## WSeTe (space group P-3m1), sheet, N = 2 layers
r2SCAN+D3(BJ) results
cleavage energy: 0.5 J/m2

## Ge2Sb2Se5 (space group P-3m1), sheet, 1 monolayer
r2SCAN+rVV10 results
cleavage energy: 0.3 J/m2